crystal, symmetry, system, theory, remark, result
LaNiBi, F-43m, -, AM05, -, minimum optical phonon frequency ω_min at the Γ point (imaginary modes negative) 120.2 cm-1; birefringence n∥ − n⊥ relative to the optic axis 0.000
monoclinic S₄TiV, P2/m, on the lattice of HfVS4, r²SCAN+D3(BJ), -, N(E) within ~0.2 eV of EF 0.376 states/eV per atom; spin polarisation in the vicinity of the Fermi level 83.85 %; largest local spin magnetic moment μ_spin 1.218 μB
CaAu3B, P-6m2, -, PBEsol, -, incompressibility 114 GPa
orthorhombic As₄In₅P, Imm2, -, r²SCAN, doubtful: the gap is so narrow that the bands may be inverted, electron effective mass 0.02 m0
rhombohedral P₂STe₂, R3̄m, -, rVV10, -, hole effective mass (harmonic mean over directions) 0.247 m0; modulus of rigidity (Hill average) 24.52 GPa; Young's modulus E in the Hill approximation 61.11 GPa; stiffness matrix element C11 110.2 GPa; stiffness matrix element C12 23.51 GPa
MgNi2Ga, P4/mmm, -, SevenNet-l3i5 (machine-learned potential), -, V/N 13 Å^3/atom
monoclinic CaSe₈Sr₃, P2, -, PET-MAD-S 1.6+D3(BJ) (machine-learned potential), without LO-TO splitting, highest phonon wavenumber at q = 0 (without LO–TO splitting) 256 cm-1
MgYIr4, F-43m, -, LDA, -, N(E) within ~0.2 eV of EF 0.914 states/eV per atom
trigonal IrNaTe₂, P3̄m1, -, r²SCAN, -, minimum optical phonon frequency ω_min at the Γ point (imaginary modes negative) 115.4 cm-1
monoclinic K₃Rh₃SeTe₅, Cm, -, PBEsol, -, vL (polycrystal) 3.610 km/s; S-wave velocity of the polycrystalline material 2.004 km/s; Debye temperature (elastic) 222.9 K
cubic FeIr₇, Fm3̄m, at 20 GPa, BEEF-vdW, not the ground state, spin polarisation in the vicinity of the Fermi level 21.81 %; largest local spin magnetic moment μ_spin 2.866 μB
Al2SeSBr2, P-1, on the lattice of Al2SeSCl2, HSE06+BSE, -, binding energy of the lowest zero-momentum exciton 0.581 eV; n(589 nm) with excitonic effects 2.209